{"formula": "Ni2Zr3Sc2", "sg": "C2/m, No. 12", "xc": "HISS", "average DOS within approximately ±0.2 eV of the Fermi level [states/eV per atom]": 0.647}
{"formula": "Cr3V4", "sg": "Cm, No. 8", "case": "(010) surface plane, 7.2 Å film", "xc": "r2SCAN+rVV10", "average DOS within approximately ±0.2 eV of the Fermi level [states/eV per atom]": 1.115}
{"formula": "InAgPtSc", "case": "slab cut parallel to the (110) plane, about 12 Å thick, with Li for the outermost Ag", "xc": "PBEsol", "average DOS within approximately ±0.2 eV of the Fermi level [states/eV per atom]": 0.557}
{"formula": "ZnFeTa4", "sg": "P4/mcc, No. 124", "case": "(101) surface plane, 5.8 Å film", "xc": "HSE06", "average DOS within approximately ±0.2 eV of the Fermi level [states/eV per atom]": 0.714}
{"formula": "ZnCaBa", "case": "slab cut parallel to the (100) plane, about 14 Å thick (on the ordered crystal's own axes), with Cd for the outermost Ca", "xc": "r²SCAN", "average DOS within approximately ±0.2 eV of the Fermi level [states/eV per atom]": 0.944}
{"formula": "TaPd6Cu5", "sg": "Cmmm", "case": "(010) surface, 17.6 Å film", "xc": "PBEsol", "average DOS within approximately ±0.2 eV of the Fermi level [states/eV per atom]": 0.322}
{"formula": "Sr2Zr2Sb2OF2", "sg": "I4/mmm", "xc": "BLYP", "average DOS within approximately ±0.2 eV of the Fermi level [states/eV per atom]": 0.336}
{"formula": "CoTeS", "sg": "P3m1, No. 156", "xc": "LDA", "average DOS within approximately ±0.2 eV of the Fermi level [states/eV per atom]": 0.565, "mean Fermi velocity ⟨vF⟩ [10⁵ m/s]": 4.637}
{"formula": "SrAu2Ge2", "sg": "P4/nmm", "case": "(110) surface, 4.4 Å film", "xc": "r2SCAN+SOC", "remark": "doubtful", "average DOS within approximately ±0.2 eV of the Fermi level [states/eV per atom]": 0.410}
{"formula": "Al2Ta4CN", "sg": "P-3m1, No. 164", "case": "(11-20) surface plane, 7.5 Å film", "xc": "LDA", "average DOS within approximately ±0.2 eV of the Fermi level [states/eV per atom]": 0.625}
{"formula": "Ti4C2O", "sg": "C2/m, No. 12", "case": "(001) surface plane, 4.6 Å film", "xc": "PBEsol", "average DOS within approximately ±0.2 eV of the Fermi level [states/eV per atom]": 0.697}
{"formula": "Ru2Cr", "sg": "Pnma, No. 62", "case": "(100) surface plane, 10.3 Å film", "xc": "rev-vdW-DF2", "average DOS within approximately ±0.2 eV of the Fermi level [states/eV per atom]": 1.098}
{"formula": "InBiO2", "sg": "R-3m", "case": "(11-20) surface, 8.4 Å film", "xc": "LDA", "average DOS within approximately ±0.2 eV of the Fermi level [states/eV per atom]": 0.308}
{"formula": "PdCo2Ti2", "sg": "P4/mbm, No. 127", "case": "(100) surface plane, 10.1 Å film", "xc": "r²SCAN", "average DOS within approximately ±0.2 eV of the Fermi level [states/eV per atom]": 0.955}
{"formula": "RhIr2", "sg": "I4/mmm, No. 139", "case": "(001) surface plane, 11.4 Å film", "xc": "PBEsol", "average DOS within approximately ±0.2 eV of the Fermi level [states/eV per atom]": 1.157}
{"formula": "W2NbZrN4", "sg": "P-6m2, No. 187", "xc": "vdW-DF-cx", "average DOS within approximately ±0.2 eV of the Fermi level [states/eV per atom]": 0.207}
{"formula": "Ti", "sg": "R-3m", "case": "(11-20) surface, 4.3 Å film", "xc": "PBEsol", "average DOS within approximately ±0.2 eV of the Fermi level [states/eV per atom]": 1.752}
{"formula": "La2MgCa", "sg": "P4/mmm, No. 123", "case": "(110) surface plane, 11.3 Å film", "xc": "WC", "average DOS within approximately ±0.2 eV of the Fermi level [states/eV per atom]": 1.217}
{"formula": "MgPdAu6", "sg": "I4/mmm", "case": "(100) surface, 8.0 Å film", "xc": "r²SCAN", "average DOS within approximately ±0.2 eV of the Fermi level [states/eV per atom]": 0.310}
{"formula": "SnPd2Sc2", "sg": "R-3m, No. 166", "xc": "HSE06", "average DOS within approximately ±0.2 eV of the Fermi level [states/eV per atom]": 0.140}
{"formula": "Al5Co4Ta", "sg": "P4/mmm, No. 123", "xc": "LDA", "average DOS within approximately ±0.2 eV of the Fermi level [states/eV per atom]": 0.504}
{"formula": "Al3Rh", "sg": "P6_3/mmc, No. 194", "xc": "PBEsol", "average DOS within approximately ±0.2 eV of the Fermi level [states/eV per atom]": 0.211}
{"formula": "GaAgSc", "case": "slab cut parallel to the (100) plane, about 9 Å thick ({11-20} on the underlying hexagonal axes)", "xc": "HSE03", "average DOS within approximately ±0.2 eV of the Fermi level [states/eV per atom]": 0.574}
{"formula": "ZnPt5Mn2", "case": "slab cut parallel to the (100) plane, about 8 Å thick ({110} on the underlying cubic axes), with Fe for the outermost Mn", "xc": "HSE06", "average DOS within approximately ±0.2 eV of the Fermi level [states/eV per atom]": 0.324, "spin polarization near the Fermi level [%]": -23.35, "largest local spin magnetic moment μ_spin [μB]": 4.313}
{"formula": "Zn3WZr4", "sg": "P4/mmm, No. 123", "case": "(110) surface plane, 9.5 Å film", "xc": "HSE06", "average DOS within approximately ±0.2 eV of the Fermi level [states/eV per atom]": 0.652}
{"formula": "La3Co2Ga3", "sg": "C2/m", "xc": "HSE06", "average DOS within approximately ±0.2 eV of the Fermi level [states/eV per atom]": 0.402}
{"formula": "Sr3Au2Ga4", "sg": "C2/m", "case": "(010) surface, 6.7 Å film", "xc": "PBEsol", "average DOS within approximately ±0.2 eV of the Fermi level [states/eV per atom]": 0.750}
{"formula": "GaZnNi2Sc4", "sg": "R-3m, No. 166", "xc": "r²SCAN", "average DOS within approximately ±0.2 eV of the Fermi level [states/eV per atom]": 0.623}
{"formula": "Ag2CuAl2", "sg": "R-3m", "case": "(10-11) surface, 9.9 Å film", "xc": "HISS", "average DOS within approximately ±0.2 eV of the Fermi level [states/eV per atom]": 0.267}
{"formula": "CuPtSb", "sg": "F-43m", "case": "(110) surface, 12.9 Å film", "xc": "HSEsol", "average DOS within approximately ±0.2 eV of the Fermi level [states/eV per atom]": 0.363}
{"formula": "Al2MnCr", "sg": "P4mm, No. 99", "xc": "HSEsol", "average DOS within approximately ±0.2 eV of the Fermi level [states/eV per atom]": 0.276, "mean Fermi velocity ⟨vF⟩ [10⁵ m/s]": 3.803}
{"formula": "Al2Rh2Ca", "sg": "P4/nmm, No. 129", "case": "(100) surface plane, 8.5 Å film", "xc": "r2SCAN+rVV10", "remark": "doubtful", "average DOS within approximately ±0.2 eV of the Fermi level [states/eV per atom]": 0.431}